formula; symmetry; case; theory; remark; conduction-band effective mass [m0]
cubic Na4MoWO8; F-43m; -; optB88-vdW; doubtful; 7.00
monoclinic Hf2ZrS3Se3; Cm; -; PBE+D3(BJ); doubtful; 0.49
rhombohedral AlInGa2S6; R3; -; LDA; -; 0.12
tetragonal perovskite SrSnO3; -; -; PBE; -; 0.29
monoclinic InAlS2O; C2; -; WC; doubtful: the gap is so narrow that the bands may be inverted; 0.12
monoclinic ordered MoS1.5Se0.5; Pm; -; r2SCAN+D3(BJ); -; 0.68
monoclinic Sr2HfZrS5O; Cm; -; PBE; -; 0.35
monoclinic SnPtS2Se2; C2/m; -; PBE+D3(BJ); doubtful: the gap is so narrow that the bands may be inverted; 0.44
monoclinic Li3PSe3S; Cm; -; PBE+D4; doubtful; 1.05
InGaScAlO6; Cm; -; LDA; -; 0.35
trigonal ordered In0.5Ga0.5Se; P-3m1; nanosheet, number of layers: 2; PBEsol+D3(BJ); -; 0.15
monoclinic Sc3AlInN5; Cm; -; r2SCAN; -; 0.51
orthorhombic B3P2N; Cmc21; -; GFN1-xTB (tight binding); -; 0.61
rhombohedral Li2NbBiO6; R-3; -; PBEsol; -; 0.72
tetragonal Na3PS4; P-421c; -; PBE; -; 0.65
orthorhombic MgZn4S3O2; Imm2; -; r2SCAN; -; 0.22